Simulation summary

SnSeTe in C2/m, (100) surface, 5.8 Å film by GGA-PBEsol -> surface energy 0.10 J/m2
CdBeSe2 in Pna2_1 by r²SCAN -> mean electron effective mass 0.19 m_e
LaIrGe2Si in I4mm by r²SCAN -> volume 19.4 Å³/atom
Tl4Ca4S4Br3Cl in R3m by r²SCAN+rVV10 -> density 4.989 g/cm³, mean distance to the nearest neighbour 2.872 Å, lattice constant a 8.187 Å, lattice constant c 23.76 Å, mean distance from Cl to its 3 nearest neighbours 2.800 Å, mean distance from Br to its 3 nearest neighbours 2.954 Å
CuAuSrGe2 in I-4m2, Si(Ge), 1 in 10 by r²SCAN -> density of states within about 0.4 eV of the Fermi level 0.312 states/eV per atom
AlNi2Mg in Fm-3m, neutral Ni(Al), 32-atom cell, from the pure elements by PET-OMat-S (machine-learned potential) -> formation energy 1.56 eV
Rb2YScSe4 in P2/m, Hf substituting for Sc, 1 in 4 by r²SCAN+D3(BJ)-ATM (remark: doubtful) -> net spin moment of the cell 0.309 μB, largest spin moment on one atom 0.057 μB
Ni2CuAgRu2 in Pm by HSEsol (remark: doubtful: it includes the strain energy of another functional's geometry) -> energy of mixing from Ru2AgCu3 and Ru2AgNi3 in the Amm2 structure -1.654 meV/atom
AuCuO2 in I4_122, Ni(Au), 1 in 8 by rev-vdW-DF2 -> density of states within about 0.4 eV of the Fermi level 0.488 states/eV per atom
LaCoC in P42/mmc, Zr substituting for La, 1 in 8 by r²SCAN -> substitution energy -0.11 eV
BiTeS2O in P4/nmm by r²SCAN -> density of states within about 0.2 eV of the Fermi level 0.158 states/eV per atom
RbVSe2 in Fddd, neutral Rb vacancy, 32-atom cell by PBEsol+DMFT -> largest lasting moment of a d shell in the paramagnet 1.094 μB, largest instantaneous moment of a d shell 2.009 μB